Computed values

We ran LDA (rigid bands) on a 1.7% compressively strained H/Si3Ge1/H thin film with an electron concentration of 1.5 × 10¹³ cm⁻² and found that its Stark shift of the gap is -122 meV.
When the H_i defect in TbThAl4 (P6/mmm, #191) is calculated with DFT (r2SCAN) (remark: 4f moments left out), the binding energy of one added H atom is 0.16 eV, the volume that one added H atom takes up is -1.3 Å³ and the change of the cell's net moment with one H atom added is 0.00 μB.